First-principles data

crystal	symmetry	case	functional	remark	result
MnCu3	I4/mmm	-	r²SCAN + spin-orbit coupling	-	magnetic anisotropy constant -0.61 MJ/m³; magnetic anisotropy energy -0.19 meV per magnetic atom
Ga3Pt4HfSr2	P-4m2	-	DFT (r2SCAN)	-	quadrupole coupling size (Hf) 783 MHz; highest NQR line (Hf) 168 MHz
Ca3SrGe2	Pmc21	Sr self-interstitial, defect formation energy minimized over growth conditions	r²SCAN with HSE06 band edges	further charges may be stable	formation energy with Fermi level in mid gap 2.15 eV
Mo2SeS3	P3m1	hole transport	HSE06 + spin-orbit coupling	-	highest power factor over relaxation time (with a coefficient of at least 100 microvolt per K, 600 K) 8.5 ×10¹⁰ W/(m K² s); highest power factor over relaxation time (with a coefficient of at least 100 microvolt per K, 900 K) 19 ×10¹⁰ W/(m K² s)
amorphous Zr2Al2O7	-	Cr substitutional on Al	hybrid DFT (HSE06)	this method failed its lab check; a learned potential made the glass; the carrier often lies away from the defect	standard deviation over sites of the transition level above valence band (+3/+2) 0.33 eV; standard deviation over sites of the transition level above valence band (+3/+1) 0.14 eV
PuCeRb2Se4	P2/m	-	r²SCAN+rVV10	-	electron mass (along b) 7.7 m_e; electron mass (at 2° from a) 9.6 m_e
Al4Ir2RhTi	R-3m	-	DFT (r2SCAN)	-	field gradient Vzz (Ir) 1.75 ×10²¹ V/m²; field gradient's asymmetry (Ir) 0.52; quadrupole coupling size (Ir) 34.6 MHz; highest NQR line (Ir) 18.0 MHz
AuIr2Si4	R-3m	-	DFT (r2SCAN)	-	field gradient Vzz (Ir) -5.20 ×10²¹ V/m²; field gradient's asymmetry (Ir) 0.00; quadrupole coupling size (Ir) 103 MHz; highest NQR line (Ir) 51.3 MHz; field gradient Vzz (Au) -31.9 ×10²¹ V/m²; field gradient's asymmetry (Au) 0.00
GaPtNd	Pnma	-	DFT (r2SCAN)	-	field gradient Vzz (Pt) 27.4 ×10²¹ V/m²; field gradient's asymmetry (Pt) 0.21
P3Te2O12	R-3	-	hybrid DFT (HSE06)	-	calculated least direct gap 1.32 eV; calculated band gap with spin-orbit coupling 1.32 eV
Ge3TeSe2	P21/m	hole transport	r²SCAN + spin-orbit coupling	The undoped crystal's own electrons and holes change the coefficient by 10 μV/K or more up to 10¹⁸ per cm³ at 300 K, up to 10¹⁹ at 600 K and up to 10²⁰ at 900 K, and the second set's often at heavier doping and lower temperature too. Those values, of which some even have their sign reversed, hang on the gap, and on giving electrons and holes the same relaxation time. r2SCAN usually makes a gap too narrow. HSE06 gives these bands a gap of 0.42 eV	Seebeck coefficient at 900 K (doping 1e+19 per cm³) -58 μV/K
ZnHgRbCl5	C2/c	-	r²SCAN+rVV10	-	quadrupole coupling size (Hg) 222 MHz; highest NQR line (Hg) 113 MHz
PNF2	Cmc21	F self-interstitial, defect formation energy minimized over growth conditions	r²SCAN+rVV10 with HSE06 band edges	-	formation energy with Fermi level at valence band top (charge +1) 2.00 eV
Cu2SnTe3	Imm2	-	r²SCAN+rVV10	-	rms displacement at 298 K (Cu, a) 0.130 Å; rms displacement at 298 K (Cu, b) 0.130 Å; rms displacement at 298 K (Cu, c) 0.136 Å; rms displacement at 298 K (Sn, a) 0.116 Å; rms displacement at 298 K (Sn, b) 0.109 Å; rms displacement at 298 K (Sn, c) 0.114 Å
MoS2	P63/mmc	-	r²SCAN + spin-orbit coupling	-	undoped conductivity over relaxation time (600 K) 2.8e-05 ×10¹⁸ per Ω m s
In2AlN3	Cmc21	interstitial N	r²SCAN with HSE06 band edges	-	classical barrier to nonradiative capture (electron capture at charge +2) 0.32 eV
IrNi14Mg	Amm2	-	r²SCAN + spin-orbit coupling	-	orbital moments (spins along c, Ir) 0.089 μB; orbital moments (spins along a, Ir) 0.091 μB
IrMgB	P-6m2	-	DFT (r2SCAN)	-	quadrupole coupling size (Ir) 196 MHz; highest NQR line (Ir) 97.8 MHz
double perovskite UMgSr2O6	-	Mg vacancy	hybrid DFT (HSE06)	-	transition level above valence band (0/-2) 1.00 eV; transition level below conduction band (0/-2) 3.04 eV
CrFeO3	R-3	-	r²SCAN + spin-orbit coupling	-	orbital moments (spins along c, Fe) 0.021 μB; orbital moments (spins along a, Fe) 0.022 μB
Pt2IrHf	P4/mmm	Ir-193 Mossbauer data	DFT (r2SCAN)	-	quadrupole splitting (Ir) -0.81 mm/s; field gradient Vzz (Ir) -5.26 ×10²¹ V/m²; field gradient's asymmetry (Ir) 0.00
Zn11AuZr	C2/m	Au-197 Mossbauer data	DFT (r2SCAN)	-	quadrupole splitting (Au) 0.99 mm/s; field gradient Vzz (Au) 8.43 ×10²¹ V/m²; field gradient's asymmetry (Au) 0.81
fluorapatite (Ca5P3O12F)	-	300 K	DFT (r2SCAN)	-	four phonon percent of heat carrying phonons scattering 13; tunnelling percent of conductivity 41
Rb2AuI	R-3m	-	r²SCAN+rVV10	-	field gradient Vzz (Au) -1.32 ×10²¹ V/m²; field gradient's asymmetry (Au) 0.00; quadrupole coupling size (Au) 17.4 MHz; highest NQR line (Au) 8.70 MHz